First-principles data

compound  space group  measured  functional  calculated E_g [eV]
Nb2InC MAX phase  P63/mmc  band gap = 0 eV (a metal, no gap)  PBEsol  0.00